r²SCAN run on tetragonal PrRu₄B₄ (#86) finished: ρ = 8.63 g/cc, formation energy ΔE_cp relative to the most competing phases = 1 meV atom⁻¹, DOS at E_F = 0.73 per eV per atom
RPBE against the same mixture relaxed again run on Li2NiSi (F-43m), compare: mixture finished: energy above the competing-phase mixture (RPBE) = 31 meV atom⁻¹
HSE run on monoclinic GeSi₂N₄ (#9) finished: κ_L along a at 300 K (HSE06, BTE) = 78.14 W/(m K), lattice thermal conductivity κ_b at 300 K from HSE06 BTE calculations = 74.48 W/(m K), HSE06 lattice thermal conductivity κ_lat in the c direction at 300 K from the phonon Boltzmann equation = 94.71 W/(m K), Λ_50 at 300 K (phonon BTE, HSE06) = 643.4 nm, isotopically pure mean κ_L at 300 K (HSE06, BTE) = 89.43 W/(m K), 4ph share of the total scattering rate of heat-carrying phonons at 300 K (HSE06 phonon BTE) = 1.0 %
r²SCAN+rVV10 run on orthorhombic Ti₃Ru₃AsP₂ (110) (#62) finished: surface energy γ = 2.29 J m-2
HSE run on RuTeSe (Pmn21) finished: calculated bandgap = 1.34 eV
r²SCAN, for the best-conducting or the mean polarisation run on tetragonal CaYCu₂O₄ (#139) finished: photon energy at which the imaginary part of the interband dielectric function reaches 1 (highest-conductivity polarization or polarization average) = 2.11 eV, first plasmon energy E_p (best-conducting or mean polarisation) = 1.87 eV
r²SCAN run on tetragonal SrPt₂AuB (#99) finished: r2SCAN electron-phonon resistivity at 300 K in the lowest-resistivity direction = 9.31 μΩ cm, ratio of the largest to the smallest principal resistivity calculated with r2SCAN = 1.04, phonon-limited resistivity at 77 K from the Ziman formula (r2SCAN) = 1.63 μΩ cm, phonon-limited temperature coefficient of resistivity α (r2SCAN, 300 K) = 0.383 % per K, Drude transport lifetime τ_tr at T = 300 K = 39.5 fs, Drude plasma frequency calculated with r2SCAN = 3.62 eV
HSE run on GaAlSi4As2 (P63mc) finished: n-type Fermi surface complexity factor N_v*K* from HSE06 = 11.9, HSE06 electron effective mass along the lightest direction = 0.25 mₑ, effective mass m* of electrons along the axis of largest mass from the HSE06 hybrid functional = 1.60 mₑ, minimum same-k energy spacing from the lowest conduction band to the next near the conduction band minimum in HSE06 = 0.00 eV, assured n-type complexity factor calculated with the HSE06 hybrid functional = 11.9, assured electron DOS mass m_de calculated with the HSE06 hybrid functional = 1.80 mₑ
r²SCAN run on tetragonal BaOs₄Si₄ (#87) finished: enthalpy of formation = -0.45 eV per atom
r²SCAN+D4 run on ZrTe2Se (P21/m), (101) surface finished: work function φ = 4.64 eV
r²SCAN run on cubic Mg₃PN (#221) finished: bulk modulus B_0 = 100 GPa
r²SCAN run on rhombohedral Y₄CON₂ (#166) finished: magnetic moment = 0.00 μ_B/atom